Computed values

monoclinic In₂Se₅ (C2/m) | DFT-LDA | direction-averaged hole mass m_h (harmonic mean) 0.927 m_0